rev-vdW-DF2 predicts that rhombohedral BaPdCuGa [#160] (biaxial ε$_{∥}$ = -1.5%, (0001) plane) has a volume of 23 Å3/atom. HSE06 predicts that tetragonal LaZn$_{4}$Ag$_{2}$ [#139] has a DOS near E$_{F}$ (about ±0.2 eV) of 0.272 states/eV per atom. N12 gives tetragonal AgGeSeF [#129] (remark: doubtful) a CBM effective mass of 0.33 m0. HSE06 predicts that trigonal MgGeSe$_{2}$ [#164] has a CBM effective mass of 0.17 m0. LDA predicts that cubic ordered TaW$_{0.5}$Mo$_{0.5}$ [#225] has a DOS near E$_{F}$ (about ±0.2 eV) of 0.595 states/eV per atom and an average electron speed at the Fermi level of 7.863 10⁵ m/s. PBEsol predicts that YMgLaAg [F-43m] has an E$_{f}$ of -0.1 eV atom⁻¹. PBEsol gives rhombohedral ordered Sc$_{0.5}$Al$_{0.5}$N [#166] (P = 10 GPa) a volume of 9 Å3/atom. PBEsol gives trigonal Ca$_{2}$SeH$_{2}$ [#164] a static relative permittivity of 10. r2SCAN+SOC gives rhombohedral Sb$_{3}$Te$_{2}$ [#166] a DOS near E$_{F}$ (about ±0.2 eV) of 0.540 states/eV per atom. PBEsol predicts that Sc2S2Te [Immm] has a CBM effective mass of 0.49 m0. PBEsol predicts that trigonal Sr$_{3}$Ag$_{2}$Mg$_{2}$P$_{4}$ [#164] has a volume of 23 Å3/atom. AM05 predicts that tetragonal AgCuZn$_{2}$ [#123] has a DOS near E$_{F}$ (about ±0.2 eV) of 0.245 states/eV per atom and an average electron speed at the Fermi level of 12.01 10⁵ m/s.